Computed values

formula & space group & case & theory & result \\
\hline
MgCl$_{2}$ (magnesium dichloride) & P4$_{2}$/mnm, tetragonal & +2% biaxial strain in the (001) plane & PBE & electron effective mass 0.38 m₀ \\
WS$_{2}$ (tungsten disulphide) & - & 2D slab, +6% uniaxial strain along a shortest lattice vector, other dimensions held & LDA & DOS within ~0.2 eV of E$_{F}$ 0.377 states/eV per atom \\
W2Mn3Si & P63/mmc & - & SCAN & net spin moment 0.81 μ_B/atom \\
ordered In$_{0.4}$Al$_{0.6}$N & R-3m, rhombohedral & +2.4% biaxial strain in the (0001) plane & PBE & strain along the (0001) plane normal -0.772 % \\